First-principles data

The (110) face of lead hafnate (PbHfO₃) in C2/m, no. 12 (3.7 Å thick film) was studied in HSE06, where its ionization potential equals 6.14 eV.